{"formula": "IrAgNi2Al4", "sg": "R-3m", "xc": "GGA-PBEsol", "softest optical mode frequency at q = 0 (negative if unstable) [cm⁻¹]": 70.42}
{"formula": "Y2TaCo2", "sg": "Immm", "case": "-3% biaxial strain in the (001) plane", "xc": "SOGGA", "calculated band gap E_g [eV]": 0.00}
{"formula": "Li6PO5I", "sg": "F-43m", "case": "+1% biaxial strain in the (001) plane", "xc": "GGA-PBEsol", "conduction-band effective mass [m₀]": 0.51}
{"formula": "Cu5O8", "sg": "F-43m", "xc": "GGA-PBEsol", "volume per atom [Å³ per atom]": 10.4}
{"formula": "XeF4", "sg": "I4/m", "xc": "rVV10", "remark": "without LO-TO splitting", "highest optical phonon frequency at Γ [cm⁻¹]": 490}
{"formula": "PbBeSSe", "sg": "Cm", "xc": "GGA-PBEsol", "density [g/cc]": 5.780, "mean nearest-neighbour distance [Å]": 2.293, "cell parameter a [Å]": 15.13, "b-axis length [Å]": 3.705, "lattice parameter c [Å]": 7.160, "lattice angle β of the conventional cell [deg]": 110.5}
{"formula": "Ta2CoZn", "sg": "P4/mmm", "xc": "r²SCAN", "volume per atom [Å³ per atom]": 14.8}
{"formula": "SnGe", "sg": "P2_1", "xc": "SCAN", "volume per atom [Å³ per atom]": 25.8}